DFT results

Ta2W (I4/mmm), (001) surface, 9.8 Å film | hybrid DFT (HSE06) | density of states within about 0.2 eV of the Fermi level 0.371 states/eV per atom
HfZrCoSi2 (I-4m2) | DFT (PBEsol) | density of states within about 0.2 eV of the Fermi level 0.809 states/eV per atom | spin polarisation near the Fermi level 31.20 % | shear modulus (Hill average) 38.09 GPa | Young's modulus (Hill average) 105.3 GPa | elastic constant C11 196.3 GPa | elastic constant C12 125.0 GPa
RhPt5 (P4/mmm) | DFT (PBEsol) | density of states within about 0.2 eV of the Fermi level 1.751 states/eV per atom | shear modulus (Hill average) 85.36 GPa | Young's modulus (Hill average) 233.2 GPa | elastic constant C11 422.3 GPa | elastic constant C12 208.2 GPa | elastic constant C13 243.3 GPa
CuAl5, (110) slab, around 9 Å thick, {111} surface in the parent cubic setting, substitutional Ga on the outermost Al sites | DFT (PBEsol) | density of states within about 0.2 eV of the Fermi level 0.394 states/eV per atom
Ca2ScO3(001) (Immm), 19.7 Å thick | hybrid DFT (HSE06) | density of states within about 0.2 eV of the Fermi level 0.243 states/eV per atom
Y4AgAl3(110) (P4/mmm), 7.5 Å thick | r2SCAN+SOC | density of states within about 0.2 eV of the Fermi level 0.935 states/eV per atom
ZrNi2Ga, (110) film, about 8 Å thick, with Ge for the outermost Ga | DFT (r2SCAN) | density of states within about 0.2 eV of the Fermi level 0.634 states/eV per atom
RhIr2Te6(110) (C2/m), 7.9 Å thick | DFT (r2SCAN) | density of states within about 0.2 eV of the Fermi level 0.621 states/eV per atom
La4Sc, (110) slab, around 8 Å thick, {100} surface in the parent cubic setting, substitutional Gd on the outermost La sites | DFT (PBEsol) | density of states within about 0.2 eV of the Fermi level 2.438 states/eV per atom | spin polarisation near the Fermi level -10.69 % | largest spin moment on one atom 7.333 μB
Ti5In2Bi(100) (I4/mmm), 8.4 Å thick | hybrid DFT (HSE06) | density of states within about 0.2 eV of the Fermi level 0.583 states/eV per atom
ScZr4N4 (I4/m), (001) surface, 4.5 Å film | DFT (r2SCAN) | density of states within about 0.2 eV of the Fermi level 0.416 states/eV per atom
CoPt2 (I41/amd), (001) surface, 5.7 Å film | DFT (r2SCAN) | density of states within about 0.2 eV of the Fermi level 0.954 states/eV per atom | spin polarisation near the Fermi level -57.39 % | largest spin moment on one atom 2.317 μB
ordered Mg0.5Zn0.5Pd(110) (P4/mmm), 4.2 Å thick | DFT (PBEsol) (remark: doubtful) | density of states within about 0.2 eV of the Fermi level 0.525 states/eV per atom
Mg3Pd2In (P4/mmm) | DFT (LDA) | density of states within about 0.2 eV of the Fermi level 0.336 states/eV per atom
Hf2Mo2C3(001) (C2/m), 10.4 Å thick | hybrid DFT (HSE06) | density of states within about 0.2 eV of the Fermi level 0.368 states/eV per atom
ScIrGa2 (Cmcm) | DFT (r2SCAN) | density of states within about 0.2 eV of the Fermi level 0.562 states/eV per atom